Crystal	System	Functional	Remark	Result
aqueous species As(C2H4NO2)(OH)5⁻	octahedral, singlet, ligand bound by 1 amine N; ligand, in any protonation state: glycinate	B3LYP-D4/C-PCM with 12 explicit outer waters	-	mean As–N_amine distance 2.070 Å; mean As–OH bond distance 1.834 Å; count of donated hydrogen bonds to outer-sphere water 5; H-bond count with outer waters (solute as acceptor) 7
second transition state in the aqueous cleavage of the Ge-N bond of Ge(OH)3-NHGe(OH)3 (a cluster model of the oxidised surface of a nitride of Ge) by H3PO4	3 further explicit waters, etchant at 1 mol/L, associative path; at this point: Ge-N breaks	ωB97M-V/SMD//B3LYP-D4	-	bond order (Wiberg) of the Ge–N linkage to the departing fragment 0.11; central Ge atomic charge (IAO) 1.77 e; IAO partial charge of the leaving nitrogen atom -0.96 e
the gas-phase reaction ReCp(CO)2(N2) → ReCp(CO)(N2) + CO	-	PBE0-D3(BJ)	not checked against measurements; a ground state's spin is unsure	bond dissociation enthalpy, ΔH_298 297.0 kJ/mol; reaction entropy at 298 K and 1 bar 163 J/(mol K)
hydroxylated (-111) surface of monoclinic ZrO2, with 4.5 bridging OH groups per nm²	reaction [C4H11O3P]* + Ru(tmm)(CO)3 → [C4H11O3P]Ru(tmm)(CO)2* + CO (Ru(tmm)(CO)3 = tricarbonyl(trimethylenemethane)ruthenium) at a full inhibitor layer of butylphosphonic acid (bound by BuPO3H2 + OH* → PC4H10O3* + H2O; 4.5 per nm²), less one molecule per cell,, 1.33 nm² surface unit cell	HSE06-D3(BJ)//r2SCAN+rVV10	not checked against measurements; from a constrained structure, not a true saddle; the reference layer relaxed to a lower form	ETS − E(separated reactants) 1.92 eV; activation barrier from the adsorbed state 2.49 eV
vacuum-separated HfO2 (-101) slab containing 8 cation layers and constructed from the monoclinic structure (space group P21/c)	double-sided HCl adsorption, 3 per side per 35 Å² cell	r2SCAN+rVV10	not checked against measurements	mean bond distance for surface chlorine with 1 nearest-neighbour cation 2.46 Å; average atoms-in-molecules (AIM) charge per surface Cl atom bonded to 1 cation -0.68 e; mean surface M–(μ_2-Cl) bond distance 2.61 Å; average Bader charge of surface Cl_2c -0.69 e; mean Bader charge on ClH at the surface with no bonds to cations -0.02 e; mean surface M–(μ_3-O) bond distance 2.08 Å
amorphous Al2O3 with 7.2 OH/nm²	reaction O-H* + Ru(dmbd)(CO)3 → O-Ru(CO)3(dmbd·H)* (Ru(dmbd)(CO)3 = tricarbonyl(2,3-dimethylbutadiene)ruthenium), 1.11 nm² periodic slab, gas held at 10 Pa	transition-state theory on rev-vdW-DF2//r2SCAN+rVV10	this method missed its lab check on sticking probabilities; a lower path may exist; one patch of a glass that a learned potential made; the product can fall back, so it assumes a further step that takes 1 s; the slab has a lower form; with estimated vibrations	log10 of net reaction events per site per second at 150 °C, disregarding competing reactions -12.8; log10 of net reaction events per site per second at 250 °C, disregarding competing reactions -13.2; log10 of net reaction events per site per second at 350 °C, disregarding competing reactions -13.4; log10 of net reaction events per site per second at 450 °C, disregarding competing reactions -13.6
GaAs(110) with one OH on each top Ga and one H on each top As, with adsorbed NH3	0.74 intact molecules per nm²	r2SCAN+rVV10	the surface is metastable, as it has a lower form; at best metastable, as a reacted form is lower in r2SCAN+rVV10; a bond of the surface opens	q_ads (Bader, net) 0.14 e; vacuum level shift ΔE_vac due to adsorption -0.68 eV
the gas-phase reaction ScMe3 → ScMe2 + Me	-	r2SCAN-D4//PBE0-D3(BJ)	not checked against measurements	bond dissociation enthalpy, ΔH_298 261.5 kJ/mol
Pca2_1 Hf0.5Zr0.5O2 (010) slab in vacuum (6 cation layers)	polar along c, Hf and Zr ordered in alternate layers, after adsorption of 2 NH3 on each face of the 27 Å² cell	r2SCAN+rVV10	not checked against measurements	γ_surf (mean of both faces, relative to the crystal and free NH3 at 0 K) 0.49 J m-2; ΔE vs. bulk m-phase (P21/c) and free NH3 at 0 K 173.9 meV per cation; energy of the parent bulk crystal relative to the bulk monoclinic (P21/c) phase 38.7 meV per cation; reaction energy per NH3 taken up by the bare film (negative if exothermic) -1.419 eV
reaction AlH2(dmap)* → AlH(dmap)* + H* on Al-terminated θ-CuAl2(001)	dmap: 1-dimethylamino-2-propoxide	harmonic transition-state theory on RPBE//rev-vdW-DF2	-	log10 of the forward rate constant in s⁻¹ at 200 °C 7.0; log10 of the forward rate constant in s⁻¹ at 300 °C 8.2; log10 of the forward rate constant in s⁻¹ at 400 °C 9.0; log10 of the reverse reaction rate per site in s⁻¹ at unit coverages and 300 °C 9.7; log10 of the reactive sticking probability at 300 °C -1.2
indium gallium oxide (amorphous, 1 In per 1 Ga)	O atom (bonded to 1 In and 2 Ga at 1.85 to 2.14 Å), defect-free, melt-quenched sample 3	DFT-r2SCAN	such values missed their lab check; a learned potential made the glass	oxygen-17 quadrupolar coupling C_Q 5.71 MHz; EFG tensor asymmetry 0.38
gallium(III) nitride	Pb on the Ga site (Pb_Ga), net magnetization 0 μB (q = +1), 1 μB (q = 0)	DFT-r2SCAN	such values missed their lab check	Franck–Condon shift dFC in charge state +1, from the geometry of charge state 0 0.64 eV; HR factor, q = +1, starting at the q = 0 geometry 9.4; ħΩ (charge +1, +1/0 configuration coordinate) 63 meV; ħΩ (charge 0, +1/0 configuration coordinate) 54 meV; emission linewidth at 0 K for hole capture by the 0 charge state 0.48 eV